Calculated properties

scandium on the hafnium site near the interface of a-HfO2 on a-InGaZn4O7, at a depth of 0.7 Å in amorphous HfO2 from interface 1, 5-fold coordinated by O by r²SCAN (remark: one site in one model; shallow levels aren't counted) => stable charge state at the VBM of amorphous InGaZn4O7 1 e, stable charge q with the Fermi energy at the amorphous InGaZn4O7 conduction-band edge -1 e